{"compound": "(20-1)-oriented V2CoSe4 surface", "space_group": "C2/m", "system": "outermost layer Se, subsurface VSe, from the bulk band edges", "method": "hybrid DFT (HSE06)", "ionization potential (IP) [eV]": 5.57}
{"compound": "CuTb3SiSe7", "space_group": "P6_3", "system": "P_Si defect", "method": "r²SCAN with HSE06 band edges", "N_unpaired (q = +1)": 0.00, "N_unpaired (q = 0)": 1, "N_unpaired (q = -1)": 0.00}
{"compound": "Ge4Se3S", "space_group": "P-1", "method": "hybrid DFT (HSE06)", "calculated band gap energy Eg of the free-standing monolayer [eV]": 2.02}
{"compound": "(10-10)-oriented NiAs-type CrSb surface", "space_group": "P6_3/mmc", "system": "outermost layer Sb, subsurface 2 Cr", "method": "DFT (r2SCAN)", "surface energy per unit area [J m⁻²]": 1.11}